Calculated properties

| Crystal | Symmetry | Case | Functional | Formation energy [eV] |
|---|---|---|---|---|
| tetragonal Ti2WIn | #123 | neutral V_In, 32-atom host supercell, chemical potentials taken from the elemental phases | r2SCAN meta-GGA | 2.73 |